Q: What does r2SCAN+U+rVV10 give for triclinic CuFO3P in P-1, #2?
A: The G-modulus is 19 GPa and the tensile modulus is 48 GPa.

Task: estimate the GGA-PBEsol result for rhombohedral LaSrTe2 in R-3m, #166.
Answer: G-modulus 25 GPa and tensile modulus 63 GPa

Task: estimate the r²SCAN result for tetragonal AlCu8 in I4/mmm, #139.
Answer: G-modulus 56 GPa and tensile modulus 150 GPa

Task: estimate the r²SCAN result for monoclinic CrFO4Y in C2/m, #12.
Answer: G-modulus 28 GPa and tensile modulus 75 GPa

Task: estimate the GGA-PBEsol result for hexagonal FeGa2Zr6 in P-62m, #189.
Answer: G-modulus 51 GPa and tensile modulus 134 GPa

Q: What does r2SCAN+rVV10 give for tetragonal CdIn2Se4 in P-42m, #111?
A: The G-modulus is 17 GPa and the tensile modulus is 44 GPa.

Task: estimate the r²SCAN result for monoclinic O3Rb in P2_1/c, #14.
Answer: G-modulus 10 GPa and tensile modulus 25 GPa

Task: estimate the r2SCAN+rVV10 result for orthorhombic Sc3SiTe2 in Immm, #71.
Answer: G-modulus 46 GPa and tensile modulus 114 GPa

Q: What does r²SCAN give for TiNiSi-type GePtTi?
A: The G-modulus is 80 GPa and the tensile modulus is 210 GPa.

Q: What does r²SCAN give for C15 Co2Zr?
A: The G-modulus is 76 GPa and the tensile modulus is 199 GPa.

Q: What does r²SCAN give for orthorhombic N4WZn3 in Pmn2_1, #31?
A: The G-modulus is 67 GPa and the tensile modulus is 176 GPa.

Task: estimate the r²SCAN result for orthorhombic C3Sc3Si in Cmcm, #63.
Answer: G-modulus 98 GPa and tensile modulus 242 GPa